Q: What does PET-OMAD-S (machine-learned potential) give for Ga3PAs2 (space group Imm2)?
A: The polycrystalline shear modulus in the Voigt-Reuss-Hill approximation is 39.05 GPa, the VRH Young's modulus is 98.60 GPa, the ν_H is 0.262, the H_V (empirical estimate) is 5.897 GPa, the longitudinal wave velocity of the polycrystalline aggregate is 4.947 km/s and the speed of sound (shear waves, polycrystal) is 2.808 km/s.

Task: estimate the DFT-r2SCAN result for Sn (space group Cmcm).
Answer: polycrystalline shear modulus in the Voigt-Reuss-Hill approximation 20.27 GPa, VRH Young's modulus 51.54 GPa, ν_H 0.271, H_V (empirical estimate) 3.061 GPa, longitudinal wave velocity of the polycrystalline aggregate 3.533 km/s and speed of sound (shear waves, polycrystal) 1.980 km/s
Experiment gives Sn (I41/amd) a Vickers hardness of 5 kgf/mm², or 0.049 GPa (typical value), a longitudinal speed of sound of 3.32 km/s (293 K, isotropic solid) and a transverse speed of sound of 1.67 km/s (298 K). Experiment gives Sn (tetragonal, I41/amd) a shear modulus of 20.4 GPa (polycrystal) and a Poisson's ratio of 0.33 (298 K). Experiment gives Sn (β, I41/amd) a Young's modulus of 49.9 GPa (293 K).

Task: estimate the PET-OMAD-S (machine-learned potential) result for NaCl-type ScP.
Answer: polycrystalline shear modulus in the Voigt-Reuss-Hill approximation 58.77 GPa, VRH Young's modulus 147.6 GPa, C11 240.7 GPa, C12 30.81 GPa, C44 39.03 GPa and frequency of the highest optical mode at Γ in the computed cell 330.4 cm⁻¹

Task: estimate the DFT-PBEsol result for K2Mg2PSb (space group P4mm).
Answer: polycrystalline shear modulus in the Voigt-Reuss-Hill approximation 18.39 GPa, VRH Young's modulus 45.26 GPa, C11 66.12 GPa, C12 8.33 GPa and C13 15.82 GPa